Simulation summary

We ran r2SCAN+rVV10 on the (10-12) surface of Ge3Te2Se [P-3m1] and found that its surface energy is 0.33 J/m².
We ran r2SCAN meta-GGA on Nb₄Mo₃Ge [Im3̄m] and found that its density is 9.11 g/cm³, its energy above competing phases is 105 meV/atom, its cohesive energy is 5.96 eV/atom and its states at Fermi level is 0.44 per eV per atom.
We ran r2SCAN meta-GGA on CaMg₂Zr₃N₆ [R3m] and found that its binding energy of a hydrogen-like donor is 47.9 meV, its orbital radius of a hydrogen-like donor is 5.0 Å and its static permittivity that screens a point charge is 30.3.
When Os₂GaAl₃ [C2] is calculated with r2SCAN+rVV10, the net moment is 0.00 μB per atom.